Calculated properties

Q: What does HSE06 on r2SCAN geometries give for an O atom (bonded to 1 Ga and 3 Zn; 3.32 Å from the defect) at an O vacancy holding one H (charge +1; as H on metal; the missing O was bonded to 3 In and 1 Zn; nearest metals In at 2.1 Å, In at 2.3 Å, In at 2.4 Å, Zn at 2.4 Å and Zn at 3.0 Å) in amorphous InGaZnO₄ (remark: such values missed their lab check; a learned potential made the glass)?
A: The electric quadrupole coupling constant C_Q of the O-17 nucleus is -2.40 MHz.